We ran rev-vdW-DF2//r²SCAN+rVV10 on a neutral In atom on Ge's site in hydrogen-covered germanium (001) 2×1 surface (1.28 nm² cell) (remark: r2SCAN+rVV10 missed its lab check) and found that its segregation energy from the ninth atomic layer to the sixth atomic layer (negative if favourable) is 0.00 eV and its segregation energy from the ninth atomic layer to the top atomic layer, with that site's H gone to the gas as ½ H2 (negative if favourable) is -0.05 eV.